compound  symmetry  case  expt.  method  remark  total magnetic moment per atom [μ_B/atom]
MnCsAs2Te7  C2, no. 5  -  -  PBE  -  0.25
Pd2CoNiO4  C2/m  -  -  PBE  -  0.12
TiV2HfO8  Cmm2, no. 35  with the lattice vectors of HfNb2TiO8  -  PW91  -  0.17
Ni2RuScO6  R3, no. 146  -  -  rSCAN  not the ground state  0.30
SbVSe4  P-6m2, no. 187  (0001) biaxial strain, ε = +1%  -  PBE+D3(BJ)  -  0.15
MnRbCsF6  F-43m, no. 216  -  -  r2SCAN  -  0.33
W3VS8  P-6m2  -  -  rev-vdW-DF2  -  0.06
κ-AlFe3C  -  -  -  r2SCAN  -  0.97
VSnS4  -  sheet, on the lattice of NbSnS4  -  PBEsol  -  0.11
Fe2K4Rb2O5  C2/m, no. 12  -  -  r2SCAN  -  0.00
Cs2K4Co2O5  P42/mnm  -  -  r2SCAN  -  0.00
γ-HMnO2  -  shear strain of +0.75% between the [100] and [010] directions  -  PBE  -  0.00
O3-NaCrO2  R-3m  -  -  r2SCAN  not the ground state  0.75
RuLaBa2O6  R-3, no. 148  pressure: 5 GPa  -  WC  -  0.30
BiMnNa  P4/nmm, no. 129  (110) biaxial strain, ε = +0.75%  -  TASK  -  0.00
FeCo  Cmmm, no. 65  -  FeCo (ordered CsCl type, Pm-3m): saturation moment per atom = 2.5 μB (298 K, atomically ordered, approximate value)  PBE  -  2.14
Rh3Fe3AsP2  Pm, no. 6  uniaxial strain ∥ [010]: +2.25%  -  PBEsol  -  0.69
FeCuI4  Cm, no. 8  (001) biaxial strain, ε = -4.5%  -  rev-vdW-DF2  -  0.65
Cu2GaVSe4  I-4  -  -  r2SCAN  -  0.25
NiCoO2  P2/m, no. 10  (001) biaxial strain, ε = -1.2%  -  LDA  -  0.00
Co2RhNi  R-3m, no. 166  -  -  PBE  -  1.21
Cr2P2VO8  P21/c  -  -  PBE+U  -  0.00
RuCo  R-3m, no. 166  -  -  PBEsol  not the ground state; doubtful  0.28
AlTiY2O6  P4/mmm, no. 123  -  -  optB88-vdW  -  0.06
SnCdCu2O4  P-3m1, no. 164  (0001) biaxial strain, ε = +1.5%  -  LDA  -  0.06
LiSrTiH6  F-43m  -2% uniaxial strain along [111]  -  PBEsol  -  0.11
InCo2Sb  P21, no. 4  -  -  PBEsol  -  0.37
PtPdCoMn  Pmm2, no. 25  -  -  PBEsol  not the ground state  1.57
Al2MoKF6  Fm-3m, no. 225  with the lattice vectors of KMoTl2F6  -  HSE06@PBE  -  0.30
CuAgCo  P3m1, no. 156  (0001) biaxial strain, ε = -1.5%  -  PBEsol  -  0.00
Hf2TiVN4  Cmmm  +2% biaxial strain in the (001) plane  -  PBEsol  -  0.12
Co2RhPt  P2/m, no. 10  -  -  LDA  -  1.11